* tetragonal lead(II) titanate, strontium atom occupying a lead lattice site (SrPb): HSE06 r_min(Sr–O), charge state q = 0 2.57 Å, Sr off-site displacement, q = 0 0.13 Å
* hafnon (hafnium(IV) silicate), strontium atom occupying a hafnium lattice site (SrHf): HSE06 r_min(Sr–O), charge state q = 0 2.25 Å, Sr off-site displacement, q = 0 0.21 Å, r_min(Sr–O), charge state q = -2 2.29 Å, Sr off-site displacement, q = -2 0.00 Å
* hafnium zirconate (Cmmm), strontium atom occupying a zirconium lattice site (SrZr): DD-RSH-CAM r_min(Sr–O), charge state q = +2 2.26 Å, Sr off-site displacement, q = +2 0.45 Å, r_min(Sr–O), charge state q = +1 2.22 Å, Sr off-site displacement, q = +1 0.46 Å, r_min(Sr–O), charge state q = -1 2.31 Å, Sr off-site displacement, q = -1 0.11 Å